First-principles data

1. α-cristobalite SiO2(101) with a single-silanol density of 4.9 nm⁻², reaction Ge-O-H* + Zr(NMe2)4 → Ge-O-Zr(NMe2)3* + HNMe2 (next cycle's ligand exchange; following O-H* + GeCl4 → O-GeCl3* + HCl and then O-GeCl3* + H2O → O-GeCl2(OH)* + HCl and then O-GeCl2(OH)* + H2O → O-GeCl(OH)2* + HCl and then O-GeCl(OH)2* + H2O → O-Ge(OH)3* + HCl; the grafted Ge is bonded to one O of the surface), 1.63 nm² cell: r2SCAN+rVV10 highest occupied level of the slab (before the step, relative to vacuum) -8.07 eV, lowest unoccupied level of the slab (before the step, relative to vacuum) -1.61 eV, highest occupied level of the slab (after the step, with any gaseous product gone, relative to vacuum) -5.04 eV, lowest unoccupied level of the slab (after the step, with any gaseous product gone, relative to vacuum) -1.37 eV